Simulation summary

## InAgGeSe₄ (#82), +1.5% [001] uniaxial strain
r²SCAN results
energy relative to the unstrained cell: 0.510 meV/atom
uniaxial stress, positive in tension: 0.416 GPa

## 2H-WSe2 (P63/mmc), +4.5% shear strain between [11-20] and [0001]
GFN1-xTB (tight binding) results
remark: doubtful: it relaxed to a cell whose proportions differ from the given one's by over 8%
energy relative to the unstrained cell: 1.882 meV/atom
shear stress: 0.661 GPa

## Pt₃Mo (#59), +1.6% (100) biaxial strain, out-of-plane dimension fixed
MEAM (force field) results
energy relative to the unstrained cell: 12.55 meV/atom
mean in-plane stress, positive in tension: 7.899 GPa

## AlGa₃PN₃ (#6), uniaxial strain ∥ [100]: +1.6%, transverse dimensions constant
r²SCAN results
energy relative to the unstrained cell: 3.366 meV/atom
uniaxial stress, positive in tension: 5.103 GPa